First-principles data

DFT (PBEsol) gives the (110) TiSnSe4 surface (Imma) (5.2 Å thin film) an electron affinity (EA) of 5.16 eV.

DFT (PBE) predicts that the (100) CdZn2S3 surface (I-4m2) (7.9 Å thin film) has an electron affinity (EA) of 4.01 eV.